First-principles data

formula; symmetry; case; theory; remark; result
RuO4* dissociation to RuO3* + O* at the (0001) surface of ruthenium; -; -; harmonic transition-state theory on r2SCAN+rVV10//rev-vdW-DF2; "the same calculation in rev-vdW-DF2 missed its lab check on barriers; it probably has a faster way to split; the saddle is mainly another motion than the bond's breaking; further bonds break past the saddle"; "lg(k_fwd/s⁻¹) at 200 °C 10.8; lg(k_fwd/s⁻¹) at 300 °C 11.0; lg(k_fwd/s⁻¹) at 400 °C 11.1; log10 of the backward rate constant in site⁻¹ s⁻¹ at 300 °C and unit coverages 0.2; log10 of the reaction probability per incident gas molecule at 300 °C 0.0"
bare Cu(111); -; "reaction Ru(EtCp)2 → C14H17Ru* + H* (by C-H scission; Ru(EtCp)2 = bis(ethylcyclopentadienyl)ruthenium) at a full inhibitor layer of aniline (bound by aniline → C6H6N* + ½ H2; 5.4 per nm²), less one molecule per cell,, 1.48 nm² cell"; rev-vdW-DF2//r2SCAN+rVV10; not checked against measurements; "transition-state energy relative to the separated reactants 1.89 eV; activation barrier from the adsorbed state 2.50 eV; ΔE_TS = E_TS(with inhibitor) − E_TS(without inhibitor), best site on each surface 1.55 eV; reaction energy from the separated reactants to the adsorbed products 1.53 eV"
clean Si(001)-2×1 with +3.0% in-plane biaxial strain; -; "reaction P (second layer) + Si (top layer) → P (top layer) + Si (second layer) (direct exchange between the top two layers; the two bonded atoms swap places directly, with no adatom or vacancy to help), 2.51 nm² cell"; RPBE//r2SCAN+rVV10; "not checked against measurements; a bare dimer is flat rather than buckled in some state; its electronic state is in doubt; on this stretched face a flat dimer may be lower"; E_rxn -0.46 eV
amorphous InGaZnO4; -; O atom (bonded to 2 In and 1 Zn at 1.98 to 2.14 Å), defect-free, quenched sample 1; LAK on r2SCAN geometries; "such values missed their lab check; a learned potential made the glass"; ¹⁷O QCC (C_Q) 3.42 MHz
interstitial O at the asymmetric 35.4° grain boundary (1 -4 1)/(-11 -4 5) (Σ27) in bcc Mo; -; site ranked 1 of 87 from the most stable by a learned potential, 0.79 solute atoms per nm²; DFT (PBEsol); "not checked against measurements; the solute changed the boundary's structure"; segregation energy, E_seg = E(segregated) − E(most stable site in bulk Mo) -2.74 eV
CuAu-ordered GaAlAs2; P-4m2; interstitial Ta, an ordered alloy; hybrid DFT (HSE06); "a lower state may be missing; spin-orbit coupling matters here, and is left out; less sure for a partly filled d or f shell; this method missed its lab check"; "(+1/+2) defect level above the top of the valence band 0.91 eV; (+1/+2) defect level below the bottom of the conduction band 0.94 eV; (0/+1) defect level above the top of the valence band 1.32 eV; (0/+1) defect level below the bottom of the conduction band 0.52 eV"
Cl occupying the oxygen site in amorphous 2:1:2 In-Ga-Zn oxide; -; at an O site originally bonded to Zn at 2.01 Å, In at 2.08 Å, In at 2.19 Å, In at 2.24 Å; hybrid DFT (HSE06); "a learned potential made the glass; not checked against measurements; one site in one model; the ion has left its site, so it's more like an interstitial near a neutral vacancy"; (-1/+1) defect level below the bottom of the conduction band -0.48 eV
free pair of neutral vanadium and technetium atoms; -; lowest electronic state found, relative to the separate atoms; scalar-relativistic r2SCAN; not checked against measurements; "interatomic potential at 0.6 Å 934.5 eV; interatomic potential at 0.7 Å 523.7 eV; interatomic potential at 0.8 Å 290.0 eV"
interstitial C at the metastable form of the coincidence interface of NiAl(110) with N-terminated wurtzite AlN(000-1); -; one solute atom per 0.93 nm², matched at 8:11 surface cells, rotated by 12.4°, AlN strained by 3.7% and -2.7%; DFT (r2SCAN); "not checked against measurements; an idealized interface, with no sites tried inside the AlN; the clean interface may be only metastable; the conductor would break within itself first; the fracture surfaces are metastable; includes a transfer of charge that parted faces wouldn't have"; free-surface segregation energy from an interstitial site in bulk NiAl (negative if bound), solute on the AlN fracture surface -4.66 eV
cleavage of the PHI–H bond in gas-phase PH2I; -; -; CCSD(T)//ωB97X-D3(BJ); not checked against measurements; D_0 3.25 eV
unsaturated Si bond with three Si back-bonds near the SiO2/Si0.75Ge0.25(001) interface, Si0.75Ge0.25 being strained to Si; -; 0.8 Å into the Si0.75Ge0.25 from interface 2, total charge +1, reaction: Si-H → bare Si + H in a nearby bond; DFT (r2SCAN); "one path at one site in one model; the products have a lower arrangement; the same calculation in HSE06 missed its lab check"; energy of the final state relative to the neutral passivated site alone and a hole at the valence edge of Si0.75Ge0.25 1.99 eV
substrate-free HfO2 film 5 cation layers thick, cut parallel to the (-111) plane of the monoclinic P21/c crystal; -; at -1.5% biaxial strain, bare; one-shot HSE06 on r2SCAN+rVV10 orbitals and geometries; "this method missed its lab check; the k-mesh can miss a band edge"; bulk-referenced ionization potential (average of the two surfaces) 8.18 eV
amorphous Ga2O3; -; "O atom (neighbours Ga at 1.81 Å (which has 3 O), Ga at 1.89 Å (4 O), Ga at 1.97 Å (6 O); 2.83 Å from the defect) at an O vacancy (charge 0; the missing O was bonded to 3 Ga; nearest metals Ga at 1.3 Å, Ga at 1.8 Å, Ga at 1.9 Å, Ga at 3.2 Å and Ga at 3.4 Å), 1 eV broadening, energy scale calibrated to ZnO's measured peak"; r2SCAN with half a core hole; "not checked against measurements; a learned potential made the glass; includes a lasting rearrangement of the glass"; "O K-edge σ_abs at peak 1 of 4 0.92 Mb; O K-edge XAS peak cross-section (peak 2 of 4) 1.13 Mb; O K-edge XANES peak cross-section (peak 3 of 4) 0.80 Mb; cross section at the 4th of 4 maxima in the O K-edge XANES 0.46 Mb"
gaseous MoBr(CO)3; -; name: bromotricarbonylmolybdenum; ωB97X-D3(BJ); -; "Hirshfeld charge q(Mo) 0.42 e; Hirshfeld charge q(Br) -0.23 e; min. signed Hirshfeld charge on one CO ligand -0.09 e; most positive Hirshfeld charge on a single CO ligand -0.05 e; Hirshfeld N_α − N_β for the Mo atom 0.67; Hirshfeld N_α − N_β for the Br atom 0.05"
the gas-phase oxidative addition Rh(C2H4)Cp + HI → RhH(C2H4)CpI; -; -; ωB97X-D3(BJ); -; "S(products) − S(reactants) at 298 K and 1 bar -147.9 J/(mol K); ΔZPVE from reactants to products 15.4 kJ/mol"
Sr-Ge co-doped wurtzite AlN with 12.5% Sr and 12.5% Ge on the cation sites; -; stress-free, one quasi-random Al36Sr6Ge6N48 cell; r2SCAN+rVV10; this method missed its lab check; thickness-mode electromechanical coupling coefficient kt² 4.4 %